Calculations on H2 adsorbed on amorphous WO3 with 4.1 OH per nm² (a model of tungsten's native oxide), carrying the product of O-H* + Ru(tmm)(CO)3 → O-Ru(CO)3(tmm·H)* (1.46 nm² cell) with r2SCAN+rVV10 (remark: one patch of a glass that a learned potential made) yield an interatomic distance of the closest molecule–surface hydrogen–hydrogen pair of 2.29 angstrom and a total Bader charge of the adsorbed molecule of 0.01 e.